Computed values

When Ag2NiPd (Pmmm, orthorhombic) (+1.6% (010) biaxial strain) is calculated with EAM (force field), the energy relative to the unstrained structure is 2.440 meV/atom and the avg. in-plane stress (+ = tension) is 1.530 GPa.
We ran MACE-MPA-0+D3(BJ) (machine-learned potential) on CsTlBrF2 (Imm2) (+2% uniaxial strain along [001], other dimensions held) and found that its energy relative to the unstrained structure is 0.705 meV/atom and its uniaxial stress σ (positive in tension) is 0.395 GPa.